Simulation summary

At the r2SCAN meta-GGA level, ScCo2Si3 (C2/m, no. 12) shows a ΔE_f of -0.59 eV/atom. According to r2SCAN+U+rVV10, K2PtCl6-type Rb2MoBr6 has a m_e* (DOS) of 0.95 mₑ, an effective DOS N_c (T = 300 K) of 2.3e+19 per cm³, an energy distance to the next-lowest conduction band with the same spin orientation of 2.66 eV, an E_CBM(opposite spin) − E_CBM of 1.40 eV, a hole effective mass of 2.4 mₑ and a valence band DOS mass of 3.1 mₑ. According to r2SCAN meta-GGA, La2Mg4PtAu (Amm2) has an imaginary part of the dielectric constant due to interband transitions at 0.5 eV of 56, an imaginary part of the dielectric constant due to interband transitions at 0.75 eV of 42, an imaginary part of the dielectric constant due to interband transitions at 1 eV of 30, an imaginary part of the dielectric constant due to interband transitions at 1.25 eV of 25, an imaginary part of the dielectric constant due to interband transitions at 1.5 eV of 25 and an imaginary part of the dielectric constant due to interband transitions at 2 eV of 21. According to r2SCAN+rVV10 shifted to the HSE06 gap, K3La2YS6 (C2/m, no. 12) has a photon energy at which the direct absorption coefficient reaches 1 μm⁻¹ of 3.76 eV, a calculated absorption onset relative to the band gap of 0.34 eV, a photon energy at which the direct absorption coefficient reaches 10 μm⁻¹ of 3.90 eV, an α_dir(589 nm) of 0.00 per μm and an ideal solar cell efficiency η (thickness L = 0.5 μm, direct absorption) of 0.4 %.